Calculated properties

Ta₂MoCN₂ in Pm, #6
functional: vdW-DF3-opt1
electronic DOS in a window of about ±0.2 eV centered on the Fermi energy: 0.185 states/eV per atom

Y₂NBi in P4/nmm, #129, -1% (110) biaxial strain
functional: PBEsol
electronic DOS in a window of about ±0.2 eV centered on the Fermi energy: 0.117 states/eV per atom
energy relative to the unstrained structure: 2.767 meV/atom
avg. in-plane stress (+ = tension): -1.971 GPa